Simulation summary

InCr$_3$VTe$_8$ (space group R3m); r2SCAN+rVV10; site moments (Cr): 3.11 μB; site moments (V): 1.98 μB
AgGa$_2$S$_4$ (space group P$\bar{4}$2m); r²SCAN; site moments (Ag): 0.05 μB; site moments (S): 0.06 μB
Mn$_5$SiC (space group Cmcm); r²SCAN; site moments (Si): -0.08 μB; site moments (C): -0.18 μB
Sc$_6$CrGa$_2$ (space group P$\bar{6}$2m); r²SCAN; site moments (Cr): 3.41 μB; site moments (Ga): 0.09 μB